Relaxed structures from a DFT study of an ordered monolayer of the alcohol C10H5F17O (R-OH → RO* + H*, R = 1H,1H,2H,2H-perfluorodecyl, H* on a surface anion) on bare rutile GeO2(110)

They can include metastable forms, forms that only their symmetry keeps from distorting, and reference structures, such as a clean host or a free molecule. Many lattices were held, and may come from another functional. Learned potentials proposed many of the starting structures, and made any amorphous part.

A slab (20 C, 34 F, 24 Ge, 10 H and 50 O atoms), relaxed in rev-vdW-DF2 with the first 36 atoms held:
138
Lattice="6.9763 5.0413 0 -3.643 5.0413 0 0 0 48" pbc="T T F"
O 0.502 4.201 1
O 2.828 5.882 1
O 5.153 7.562 1
Ge -0.66 3.361 2.066
Ge 1.665 5.041 2.066
Ge 3.99 6.722 2.066
O 0.484 1.776 2.162
O 2.809 3.457 2.162
O -1.805 4.944 2.163
O 5.135 5.137 2.162
O 0.52 6.625 2.163
O 2.846 8.305 2.163
Ge 2.324 1.68 2.459
Ge 4.649 3.361 2.459
Ge 6.975 5.041 2.459
O 0.502 4.2 3.44
O 2.827 5.881 3.44
O 5.153 7.561 3.44
O 2.323 1.68 4.256
O 4.649 3.361 4.256
O 6.974 5.041 4.256
Ge 0.502 4.2 5.282
Ge 2.827 5.881 5.282
Ge 5.152 7.561 5.282
O 0.053 2.372 5.391
O 2.378 4.053 5.391
O -1.375 4.349 5.39
O 4.704 5.733 5.391
O 0.95 6.029 5.39
O 3.276 7.71 5.39
Ge 1.161 0.84 5.512
Ge 3.486 2.52 5.512
Ge 5.811 4.201 5.512
O 2.323 1.68 6.677
O 4.649 3.36 6.677
O 6.974 5.041 6.677
O -1.815 2.544 7.301
O 0.471 4.195 7.301
O 2.824 5.896 7.274
O 2.771 3.51 8.53
Ge 1.644 5.033 8.453
Ge 4.006 6.743 8.468
O 0.446 1.822 8.587
Ge -0.67 3.363 8.565
Ge 4.638 3.368 8.642
O -1.785 4.908 8.617
O 5.101 5.188 8.561
O 0.552 6.585 8.572
O 2.872 8.27 8.598
Ge 2.322 1.692 8.652
Ge 6.965 5.049 8.666
O 2.835 5.864 9.687
O 0.532 4.21 9.784
O 5.134 7.54 9.792
O 2.33 1.751 10.52
O 4.593 3.398 10.521
O 6.926 5.072 10.586
Ge 2.812 5.894 11.47
Ge 0.489 4.227 11.708
O -1.375 4.367 11.653
O 3.235 7.672 11.731
Ge 1.196 0.906 11.783
O 0.016 2.399 11.768
Ge 5.742 4.182 11.812
O 0.992 6.038 11.794
Ge 5.126 7.592 11.754
Ge 3.481 2.548 11.918
O 2.364 4.138 11.861
O 4.646 5.771 11.856
O 2.298 1.693 13
O 4.662 3.379 13.029
O -3.607 5.003 13.055
H -3.04 4.288 13.484
O -1.92 2.878 13.666
O 0.279 4.205 13.702
H -0.552 3.666 13.957
H 3.936 6.202 14.081
H 2.103 4.903 14.297
C 4.411 7.045 14.607
C 1.151 4.637 14.774
H 0.072 6.508 14.789
H 6.166 5.862 15.135
H 3.625 7.623 15.124
H 1.351 3.772 15.421
C 0.585 5.854 15.513
C 5.408 6.488 15.63
H 1.408 6.434 15.96
F 4.128 4.524 16.079
H -1.063 2.272 16.153
F -1.34 4.599 16.185
C -0.426 5.563 16.61
C 4.669 5.66 16.662
F -1.155 6.699 16.885
F 3.598 6.39 17.155
F 2.609 9.134 17.493
F 0.937 3.94 17.662
C 0.225 5.082 17.949
C 5.537 5.195 17.883
F -0.548 1.145 18.194
F 1.103 6.06 18.324
F -1.637 3.848 18.785
F 3.669 4.042 18.799
C -0.71 4.777 19.171
C 4.696 4.868 19.168
F -1.352 5.928 19.515
F 4.184 6.043 19.632
F 2.288 8.016 19.92
F 0.671 3.055 20.093
C 5.489 4.192 20.341
C 0.063 4.228 20.434
F 6.565 4.983 20.634
F 1.019 5.143 20.774
F 3.573 3.191 21.348
F -1.819 3.08 21.357
C -0.831 3.961 21.7
C 4.639 3.995 21.652
F -1.397 5.139 22.085
F 4.178 5.209 22.064
F 2.333 7.216 22.451
F 0.446 2.133 22.563
C -0.042 3.356 22.923
C 1.779 8.396 22.853
F 1.004 4.181 23.224
F 2.777 9.257 23.218
F -0.042 7.166 23.799
F 5.03 7.378 23.95
C 0.894 8.109 24.116
C -0.895 3.166 24.223
F 3.903 4.214 24.497
F -1.371 4.376 24.631
F 0.322 1.303 25.146
F 2.335 6.439 25.08
C -0.123 2.544 25.435
C 1.675 7.582 25.366
F 0.926 3.316 25.794
F 2.556 8.501 25.814
F 0.776 7.33 26.345
F -0.979 2.462 26.479

A slab (20 C, 34 F, 24 Ge, 10 H and 50 O atoms), relaxed in rev-vdW-DF2 with the first 36 atoms held:
138
Lattice="6.9763 5.0413 0 -3.643 5.0413 0 0 0 48" pbc="T T F"
O 0.502 4.201 1
O 2.828 5.882 1
O 5.153 7.562 1
Ge -0.66 3.361 2.066
Ge 1.665 5.041 2.066
Ge 3.99 6.722 2.066
O 0.484 1.776 2.162
O 2.809 3.457 2.162
O -1.805 4.944 2.163
O 5.135 5.137 2.162
O 0.52 6.625 2.163
O 2.846 8.305 2.163
Ge 2.324 1.68 2.459
Ge 4.649 3.361 2.459
Ge 6.975 5.041 2.459
O 0.502 4.2 3.44
O 2.827 5.881 3.44
O 5.153 7.561 3.44
O 2.323 1.68 4.256
O 4.649 3.361 4.256
O 6.974 5.041 4.256
Ge 0.502 4.2 5.282
Ge 2.827 5.881 5.282
Ge 5.152 7.561 5.282
O 0.053 2.372 5.391
O 2.378 4.053 5.391
O -1.375 4.349 5.39
O 4.704 5.733 5.391
O 0.95 6.029 5.39
O 3.276 7.71 5.39
Ge 1.161 0.84 5.512
Ge 3.486 2.52 5.512
Ge 5.811 4.201 5.512
O 2.323 1.68 6.677
O 4.649 3.36 6.677
O 6.974 5.041 6.677
O -1.818 2.547 7.301
O 0.469 4.199 7.301
O 2.822 5.899 7.275
O 2.771 3.511 8.524
Ge 1.644 5.034 8.454
Ge 4.005 6.744 8.469
O 0.444 1.823 8.58
Ge -0.671 3.364 8.564
Ge 4.636 3.371 8.643
O -1.786 4.909 8.621
O 5.1 5.19 8.554
O 0.552 6.587 8.579
O 2.87 8.271 8.603
Ge 2.32 1.694 8.651
Ge 6.963 5.052 8.666
O 2.84 5.861 9.689
O 0.534 4.206 9.783
O 5.135 7.538 9.793
O 2.32 1.762 10.518
O 4.584 3.415 10.522
O 6.916 5.083 10.582
Ge 2.811 5.899 11.473
O -1.375 4.377 11.641
Ge 0.489 4.231 11.703
O 3.229 7.681 11.719
Ge 1.19 0.912 11.782
O 0.005 2.403 11.782
Ge 5.737 4.191 11.814
O 0.99 6.045 11.777
Ge 5.117 7.606 11.755
Ge 3.476 2.549 11.917
O 2.362 4.144 11.865
O 4.64 5.784 11.893
O 2.295 1.695 12.999
O 4.66 3.377 13.029
O -3.606 5 13.043
H -3.039 4.275 13.476
O -1.962 2.962 13.671
O 0.276 4.228 13.688
H -0.59 3.734 13.928
H 3.948 6.282 14.198
H 2.205 4.525 14.33
H 0.696 6.605 14.697
C 4.493 7.11 14.677
H -0.587 1.068 14.818
C 1.199 4.496 14.771
H 3.787 7.683 15.301
H 1.178 3.638 15.457
C 0.881 5.824 15.454
C 5.651 6.548 15.506
F -1.313 4.946 15.903
F 4.204 4.689 15.995
H 1.756 6.144 16.045
H -0.832 2.31 16.075
F 2.745 2.024 16.427
C -0.332 5.811 16.376
C 5.269 5.436 16.474
F 2.687 9.603 16.609
F 3.854 6.847 17.728
F 0.562 4.127 17.774
C 0.015 5.387 17.84
C 4.892 5.96 17.895
F 0.975 6.253 18.291
F -1.001 1.606 18.371
F -2.101 4.48 18.435
F 3.328 4.278 18.506
F 1.931 1.573 18.927
C -1.16 5.367 18.878
F 5.46 3.956 19.048
C 4.466 4.887 18.956
F -0.199 3.694 20.279
C -0.733 4.948 20.334
F 3.21 6.413 20.293
C 4.191 5.469 20.393
F 0.222 5.821 20.771
F 5.335 6.063 20.841
F 2.622 3.772 21.004
F -2.88 4.093 20.951
F 1.223 1.17 21.446
C -1.907 4.95 21.381
C 3.75 4.395 21.455
F 4.75 3.474 21.572
F -0.951 3.254 22.769
C -1.479 4.511 22.829
F 2.399 5.86 22.772
C 3.444 4.987 22.881
F -0.522 5.373 23.285
F 4.544 5.665 23.322
F 3.422 8.578 23.5
F 1.961 3.236 23.553
F 0.374 0.665 23.893
C -2.65 4.491 23.871
C 3.071 3.917 23.963
F 4.105 3.04 24.11
C -2.214 4.173 25.341
F 1.715 5.354 25.347
F -1.542 3.002 25.41
C 2.757 4.496 25.385
F -1.437 5.157 25.839
F 3.832 5.132 25.898
F 3.645 9.119 26.097
F 2.436 3.461 26.194

A slab (20 C, 34 F, 24 Ge, 10 H and 50 O atoms), relaxed in rev-vdW-DF2 with the first 36 atoms held:
138
Lattice="6.9763 5.0413 0 -3.643 5.0413 0 0 0 48" pbc="T T F"
O 0.502 4.201 1
O 2.828 5.882 1
O 5.153 7.562 1
Ge -0.66 3.361 2.066
Ge 1.665 5.041 2.066
Ge 3.99 6.722 2.066
O 0.484 1.776 2.162
O 2.809 3.457 2.162
O -1.805 4.944 2.163
O 5.135 5.137 2.162
O 0.52 6.625 2.163
O 2.846 8.305 2.163
Ge 2.324 1.68 2.459
Ge 4.649 3.361 2.459
Ge 6.975 5.041 2.459
O 0.502 4.2 3.44
O 2.827 5.881 3.44
O 5.153 7.561 3.44
O 2.323 1.68 4.256
O 4.649 3.361 4.256
O 6.974 5.041 4.256
Ge 0.502 4.2 5.282
Ge 2.827 5.881 5.282
Ge 5.152 7.561 5.282
O 0.053 2.372 5.391
O 2.378 4.053 5.391
O -1.375 4.349 5.39
O 4.704 5.733 5.391
O 0.95 6.029 5.39
O 3.276 7.71 5.39
Ge 1.161 0.84 5.512
Ge 3.486 2.52 5.512
Ge 5.811 4.201 5.512
O 2.323 1.68 6.677
O 4.649 3.36 6.677
O 6.974 5.041 6.677
O -1.824 2.568 7.309
O 0.455 4.215 7.309
O 2.805 5.912 7.278
O 2.761 3.512 8.508
Ge 1.63 5.038 8.472
O 5.097 5.199 8.512
Ge 4.003 6.753 8.474
Ge 2.308 1.707 8.643
O 0.443 1.831 8.566
Ge -0.674 3.376 8.593
Ge 4.628 3.387 8.623
Ge 6.952 5.063 8.647
O 0.537 6.599 8.617
O 2.863 8.28 8.62
O -1.795 4.927 8.652
O 2.855 5.838 9.681
O 0.535 4.193 9.806
O 5.15 7.527 9.805
O 4.538 3.5 10.496
O 2.259 1.828 10.554
O 6.851 5.146 10.564
Ge 2.795 5.932 11.464
O -1.422 4.418 11.565
O 0.966 6.116 11.623
O 3.197 7.726 11.605
Ge 1.111 0.905 11.739
Ge 3.478 2.617 11.82
Ge 5.715 4.217 11.822
Ge 0.44 4.295 11.801
Ge 5.085 7.639 11.806
O 0.002 2.442 11.914
O 2.324 4.171 11.92
O 4.606 5.8 11.903
O 4.632 3.366 13.007
O -1.315 6.689 13.026
O 3.353 10.04 13.035
H -0.753 5.874 13.427
H 3.89 9.285 13.502
O 0.1 4.676 13.627
O 4.757 7.936 13.611
H 2.082 5.104 14.195
H -0.49 1.944 14.328
C 1.099 4.876 14.646
H 4.466 5.463 14.626
C -1.454 2.331 14.688
H 0.539 6.959 14.923
H 1.219 3.941 15.217
C 4.684 6.272 15.341
H -1.254 3.129 15.411
C 0.728 6.064 15.541
H 3.731 6.732 15.647
F -1.537 5.283 15.854
F 5.921 4.415 16.209
H 1.593 6.314 16.176
C -0.471 5.917 16.473
C 5.35 5.63 16.555
F 2.723 2.131 16.818
F -0.608 1.37 17.059
F 3.292 4.659 17.154
F 0.374 3.931 17.452
C 4.315 5.398 17.699
C -0.127 5.16 17.798
F 3.814 6.629 18.035
F -2.226 4.143 18.245
F 0.868 5.878 18.406
F 1.675 8.513 18.665
C -1.288 4.948 18.829
C 4.809 4.693 19.004
F -1.851 6.156 19.107
F 5.804 5.455 19.545
F 2.726 3.676 19.552
F -0.27 3.069 19.889
C 3.686 4.486 20.089
C -0.824 4.281 20.181
F 3.134 5.698 20.38
F 4.064 8.283 20.695
F 0.124 5.079 20.753
C -1.97 4.069 21.236
F 1.123 7.683 21.151
C 4.184 3.842 21.434
F -2.54 5.277 21.506
F 2.129 2.746 21.954
F 5.115 4.671 21.988
F -0.906 2.23 22.331
C 3.045 3.605 22.491
C -1.482 3.438 22.594
F 2.431 4.794 22.758
F -0.546 4.263 23.153
F 3.463 7.356 23.16
F 0.484 6.837 23.621
C 4.361 8.259 23.652
C 3.535 3.003 23.852
F 3.722 9.439 23.892
F 1.435 1.967 24.43
F 4.446 3.844 24.421
C 2.405 2.776 24.911
F 5.506 6.545 24.9
C 4.85 7.717 25.038
F 1.852 3.95 25.286
F -1.317 3.567 25.65
F 3.763 7.515 25.817
F 2.955 2.188 25.998

A slab (10 C, 17 F, 16 Ge, 5 H and 33 O atoms), relaxed in rev-vdW-DF2 with the first 24 atoms held:
81
Lattice="-5.9684 3.3609 0 -4.6508 -3.3609 0 0 0 48" pbc="T T F"
O -6.474 -0.84 1
O -4.149 0.84 1
Ge -5.311 0 2.066
Ge -2.986 1.681 2.066
O -4.167 -1.585 2.162
O -8.781 -0.097 2.163
O -1.841 0.096 2.162
O -6.456 1.584 2.163
Ge -2.327 -1.681 2.459
Ge -0.002 0 2.459
O -6.474 -0.841 3.44
O -4.149 0.84 3.44
O -2.328 -1.681 4.256
O -0.002 0 4.256
Ge -6.475 -0.841 5.282
Ge -4.149 0.84 5.282
O -4.598 -0.989 5.391
O -8.351 -0.693 5.39
O -2.272 0.692 5.391
O -6.026 0.988 5.39
Ge -3.49 -2.521 5.512
Ge -1.165 -0.841 5.512
O -2.328 -1.681 6.677
O -0.002 -0.001 6.677
O -6.457 -0.864 7.286
O -4.124 0.806 7.298
Ge -7.606 -1.681 8.5
O -8.744 -0.158 8.534
Ge -5.321 -0.029 8.501
O -6.41 1.529 8.535
O -4.188 -1.561 8.624
O -1.857 0.123 8.624
Ge -8.277 1.653 8.633
Ge -5.955 3.339 8.658
O -4.169 0.869 9.709
O -6.485 -0.826 9.8
O -8.207 1.561 10.507
O -5.894 3.261 10.582
Ge -4.112 0.786 11.491
O -4.543 -1.001 11.67
O -2.282 0.631 11.669
Ge -9.382 0.81 11.824
Ge -7.117 2.446 11.826
Ge -6.425 -0.905 11.885
O -8.326 -0.813 11.938
O -5.916 0.934 11.926
O -8.266 1.651 12.982
O -4.674 -3.311 13.058
H -5.205 -2.527 13.497
O -6.077 -1.238 13.694
H -3.364 1.532 14.3
C -7.077 -1.42 14.718
H -7.653 0.661 14.667
H -6.674 -2.167 15.424
C -7.329 -0.083 15.412
H -6.396 0.275 15.874
F -4.896 2.605 15.996
F -3.503 -1.465 16.058
C -8.387 -0.171 16.486
C -8.772 1.24 17.046
F -7.609 1.926 17.265
F -7.957 -0.966 17.531
F -4.884 -0.118 17.88
F -4.776 -2.839 18.157
C -3.649 -2.098 18.365
C -4.08 -0.665 18.844
F -2.956 0.094 18.974
F -8.875 0.687 19.355
F -5.935 1.453 19.731
F -6.021 -1.337 20.047
C -4.865 -0.633 20.208
C -5.227 0.812 20.709
F -4.068 1.492 20.938
F -4.103 -1.231 21.169
F -1.166 -0.384 21.615
F -7.261 0.215 21.821
C -6.076 0.855 22.026
C -6.424 2.293 22.54
F -5.309 2.99 22.846
F -5.394 0.221 23.024
F -7.177 2.171 23.656

A slab (10 C, 17 F, 16 Ge, 5 H and 33 O atoms), relaxed in rev-vdW-DF2 with the first 24 atoms held:
81
Lattice="4.6508 3.3609 0 -3.643 5.0413 0 0 0 48" pbc="T T F"
O 0.502 4.201 1
O 2.828 5.882 1
Ge -0.661 3.361 2.066
Ge 1.665 5.041 2.066
O 0.484 1.776 2.162
O 2.809 3.457 2.162
O -1.805 4.944 2.163
O 0.52 6.625 2.163
Ge 2.324 1.68 2.459
Ge 4.649 3.361 2.459
O 0.502 4.2 3.44
O 2.827 5.881 3.44
O 2.323 1.68 4.256
O 4.649 3.361 4.256
Ge 0.501 4.2 5.282
Ge 2.827 5.881 5.282
O 0.053 2.372 5.391
O 2.378 4.053 5.391
O -1.375 4.349 5.39
O 0.95 6.029 5.39
Ge 1.161 0.84 5.512
Ge 3.486 2.52 5.512
O 2.323 1.68 6.677
O 4.649 3.36 6.677
O 0.524 4.17 7.283
O 2.846 5.853 7.301
Ge -0.63 3.361 8.499
O -1.756 4.893 8.533
Ge 1.653 5.01 8.501
O 0.552 6.56 8.535
O 0.466 1.802 8.626
O 2.789 3.48 8.627
Ge 1.025 8.374 8.625
Ge -1.305 6.699 8.67
O 2.801 5.918 9.711
O 0.492 4.21 9.793
O 1.097 8.269 10.5
O -1.251 6.611 10.594
Ge -1.792 2.482 11.496
O 2.443 4.043 11.636
O 0.041 2.309 11.672
Ge -2.489 5.78 11.836
Ge -0.092 7.53 11.816
Ge 0.563 4.118 11.869
O -1.328 4.242 11.924
O 1.033 5.948 11.927
O 0.99 8.381 12.996
O 2.28 1.699 13.055
H 1.679 2.443 13.476
O 0.775 3.723 13.691
H 2.569 4.742 14.137
H 0.831 6.509 14.467
C 1.607 4.465 14.608
C 0.919 5.696 15.201
H 1.847 3.755 15.418
H -0.085 5.428 15.567
F -1.59 3.035 15.969
F -3.221 5.163 15.993
C 1.742 6.205 16.367
C 1.235 7.562 16.953
F -0.115 7.447 17.17
F 1.762 5.269 17.379
F 0.731 1.969 17.864
F -1.374 4.684 18.07
C -2.727 4.66 18.285
C 0.467 1.028 18.819
F 3.773 4.342 19.038
F 1.644 7.098 19.248
F 1.026 3.819 19.76
F -1.123 6.542 19.943
C 1.171 1.465 20.157
C 0.723 2.873 20.696
F -0.63 2.86 20.89
F -2.745 5.574 21.113
F 1.258 5.68 21.719
F 2.753 3.335 21.879
C 1.398 3.294 22.046
C 0.96 4.695 22.594
F -0.366 4.723 22.852
F 1.097 2.376 23.01
F 1.631 4.923 23.746

A slab (10 C, 17 F, 16 Ge, 5 H and 33 O atoms), relaxed in rev-vdW-DF2 with the first 24 atoms held:
81
Lattice="-5.9684 3.3609 0 -4.6508 -3.3609 0 0 0 48" pbc="T T F"
O -6.474 -0.84 1
O -4.149 0.84 1
Ge -5.311 0 2.066
Ge -2.986 1.681 2.066
O -4.167 -1.585 2.162
O -8.781 -0.097 2.163
O -1.841 0.096 2.162
O -6.456 1.584 2.163
Ge -2.327 -1.681 2.459
Ge -0.002 0 2.459
O -6.474 -0.841 3.44
O -4.149 0.84 3.44
O -2.328 -1.681 4.256
O -0.002 0 4.256
Ge -6.475 -0.841 5.282
Ge -4.149 0.84 5.282
O -4.598 -0.989 5.391
O -8.351 -0.693 5.39
O -2.272 0.692 5.391
O -6.026 0.988 5.39
Ge -3.49 -2.521 5.512
Ge -1.165 -0.841 5.512
O -2.328 -1.681 6.677
O -0.002 -0.001 6.677
O -6.457 -0.864 7.286
O -4.124 0.806 7.299
Ge -7.606 -1.681 8.501
O -8.745 -0.158 8.538
Ge -5.322 -0.03 8.501
O -6.41 1.529 8.536
O -4.188 -1.561 8.624
O -1.857 0.123 8.622
Ge -8.277 1.654 8.631
Ge -5.956 3.339 8.658
O -4.168 0.867 9.709
O -6.485 -0.827 9.8
O -8.207 1.566 10.505
O -5.898 3.261 10.584
Ge -4.113 0.786 11.489
O -4.546 -0.997 11.678
O -2.281 0.631 11.678
Ge -9.382 0.815 11.809
Ge -7.118 2.442 11.837
Ge -6.431 -0.902 11.901
O -8.331 -0.816 11.935
O -5.916 0.935 11.929
O -8.266 1.635 12.984
O -4.671 -3.299 13.059
H -5.183 -2.5 13.484
O -6.095 -1.212 13.716
H -2.988 0.794 14.193
H -8.528 -0.145 14.41
C -7.064 -1.737 14.651
C -8.052 -0.724 15.209
H -6.472 -2.184 15.468
F -6.671 1.208 15.588
H -4.191 2.067 15.724
F -3.432 -1.689 16.037
C -7.478 0.269 16.202
C -8.631 1.002 16.965
F -6.695 -0.366 17.149
F -9.397 0.024 17.535
F -1.42 -0.414 17.566
F -3.824 0.437 17.822
C -2.274 -1.345 18.086
C -3.511 -0.569 18.694
F -4.58 -1.408 18.792
F -7.596 1.335 19.076
F -4.648 1.946 19.778
C -3.244 0.034 20.12
F -2.092 0.766 20.069
C -4.399 0.945 20.67
F -5.52 0.173 20.793
F -3.084 -1.006 20.99
F -7.816 -0.769 21.868
F -5.963 3.138 21.861
C -4.103 1.62 22.054
C -5.35 2.294 22.723
F -3.617 0.7 22.937
F -6.239 1.369 23.138
F -9.581 -0.359 23.796

A slab (20 C, 34 F, 40 Ge, 10 H and 82 O atoms), relaxed in rev-vdW-DF2 with the first 60 atoms held:
186
Lattice="-12.9447 -1.6804 0 1.3176 -6.7217 0 0 0 48" pbc="T T F"
O -2.831 -5.881 1
O -11.125 -4.201 1
O -0.506 -4.201 1
O -8.799 -2.521 1
O -6.474 -0.84 1
Ge -3.994 -6.722 2.066
Ge -1.668 -5.041 2.066
Ge -9.962 -3.361 2.066
Ge 0.657 -3.361 2.066
Ge -7.637 -1.68 2.066
O -7.464 -6.819 2.163
O -11.143 -6.626 2.162
O -0.524 -6.626 2.162
O -5.138 -5.138 2.163
O -8.818 -4.945 2.162
O -2.813 -3.458 2.163
O -6.492 -3.265 2.162
O -11.107 -1.777 2.163
O -0.488 -1.777 2.163
O -4.167 -1.585 2.162
Ge -9.303 -6.722 2.459
Ge -6.978 -5.041 2.459
Ge -4.652 -3.361 2.459
Ge -2.327 -1.681 2.459
Ge -0.002 0 2.459
O -2.831 -5.882 3.44
O -11.125 -4.202 3.44
O -0.506 -4.202 3.44
O -8.8 -2.521 3.44
O -6.474 -0.841 3.44
O -9.304 -6.722 4.256
O -6.978 -5.041 4.256
O -4.653 -3.361 4.256
O -2.328 -1.681 4.256
O -0.002 0 4.256
Ge -2.832 -5.882 5.282
Ge -11.126 -4.202 5.282
Ge -0.506 -4.202 5.282
Ge -8.8 -2.521 5.282
Ge -6.475 -0.841 5.282
O -7.034 -7.414 5.39
O -11.574 -6.03 5.391
O -0.955 -6.03 5.391
O -4.708 -5.734 5.39
O -9.249 -4.35 5.391
O -2.383 -4.053 5.39
O -6.923 -2.669 5.391
O -10.677 -2.373 5.39
O -0.058 -2.373 5.39
O -4.598 -0.989 5.391
Ge -10.467 -7.562 5.512
Ge -8.141 -5.882 5.512
Ge -5.816 -4.201 5.512
Ge -3.49 -2.521 5.512
Ge -1.165 -0.841 5.512
O -9.304 -6.722 6.677
O -6.978 -5.042 6.677
O -4.653 -3.361 6.677
O -2.328 -1.681 6.677
O -0.002 -0.001 6.677
O -2.834 -5.92 7.281
O -11.11 -4.228 7.291
O -0.469 -4.208 7.282
O -8.779 -2.551 7.296
O -6.459 -0.859 7.296
Ge -1.657 -5.053 8.415
O -7.428 -6.878 8.539
Ge -4.01 -6.753 8.523
O -5.09 -5.191 8.547
Ge -12.254 -5.034 8.53
O -2.775 -3.518 8.539
Ge -9.975 -3.387 8.496
O -11.066 -1.828 8.548
O -0.446 -1.837 8.526
Ge -7.612 -1.68 8.498
O -11.162 -6.594 8.626
O -0.549 -6.59 8.587
Ge -6.962 -5.066 8.639
O -8.839 -4.92 8.625
O -6.51 -3.236 8.622
Ge -2.31 -1.698 8.644
O -4.191 -1.557 8.617
Ge -9.292 -6.741 8.667
Ge -4.639 -3.378 8.665
Ge -12.934 -1.705 8.655
O -2.823 -5.854 9.709
O -0.54 -4.201 9.718
O -8.821 -2.492 9.707
O -5.173 -7.548 9.81
O -11.129 -4.179 9.803
O -6.893 -5.156 10.513
O -12.905 -1.789 10.526
O -2.252 -1.746 10.515
O -9.229 -6.828 10.589
O -4.582 -3.441 10.582
Ge -2.798 -5.912 11.508
Ge -0.474 -4.247 11.529
Ge -8.77 -2.575 11.489
O -11.579 -6.099 11.644
O -9.194 -4.365 11.67
O -6.94 -2.725 11.68
O -4.549 -0.977 11.668
Ge -10.475 -7.647 11.826
O -0.957 -6.023 11.788
Ge -8.075 -5.909 11.833
Ge -5.806 -4.266 11.83
Ge -3.408 -2.52 11.824
O -7.014 -7.531 11.937
O -4.599 -5.768 11.924
Ge -11.085 -4.274 11.883
O -2.336 -4.136 11.898
O -0.027 -2.497 11.884
O -10.567 -2.432 11.939
Ge -6.432 -0.892 11.876
Ge -1.128 -0.89 11.905
O -6.945 -5.078 12.994
O -12.899 -1.735 13.005
O -2.329 -1.68 13.002
O -9.336 -6.684 13.064
O -4.675 -3.299 13.051
H -9.879 -5.96 13.55
H -5.192 -2.508 13.48
O -10.87 -4.673 13.677
O -6.08 -1.216 13.688
H -7.989 -1.954 14.203
F -0.327 -4.525 14.278
H -0.498 -1.956 14.433
H -11.118 -2.833 14.641
C -7.077 -1.538 14.67
H -6.438 -6.209 14.806
C -11.296 -3.907 14.812
F -2.623 -3.407 15.194
C 0.171 -2.377 15.195
H -6.654 -2.324 15.318
C -6.109 -7.013 15.483
C -0.293 -3.786 15.477
H -10.657 -4.231 15.65
F -8.351 -7.752 15.8
H -5.222 -6.664 16.038
F -1.996 -5.324 16.107
C -1.735 -3.979 16.062
H 0.034 -1.769 16.1
F 0.56 -4.466 16.313
C -7.213 -7.311 16.468
F -7.81 -5.017 16.483
F -3.955 -2.097 17.076
F -9.998 -6.241 17.288
C -7.633 -6.084 17.332
F -8.162 -1.606 17.325
F -4.223 -4.278 17.411
C -2.003 -3.404 17.5
F -1.375 -2.195 17.645
C -3.524 -3.173 17.804
C -8.947 -6.261 18.162
F -6.605 -5.791 18.19
F -1.493 -4.268 18.423
F -11.369 -4.39 18.661
F -8.78 -3.94 18.713
F -6.136 -2.804 18.743
F -8.93 -7.468 18.794
C -9.178 -5.136 19.235
F -5.108 -0.883 19.187
C -3.831 -2.896 19.324
C -5.216 -2.198 19.548
C -10.677 -4.996 19.675
F -2.856 -2.093 19.838
F -11.195 -6.241 19.882
F -3.825 -4.087 19.991
F -8.419 -5.415 20.334
F -12.548 -2.605 20.267
F -7.828 -1.281 20.4
F -10.024 -3.076 20.949
F -0.262 -2.949 20.916
C -10.87 -4.147 20.983
C -5.735 -2.265 21.025
C -12.33 -3.611 21.163
F -6.232 -3.511 21.26
C -6.864 -1.23 21.347
F -5.056 -6.696 21.409
F -4.698 -2.03 21.882
F -10.551 -4.926 22.057
F -7.411 -1.537 22.544
F -0.931 -0.789 22.548
C -12.652 -3.043 22.582
F -11.742 -2.107 22.935
F 0.282 -2.342 23.509
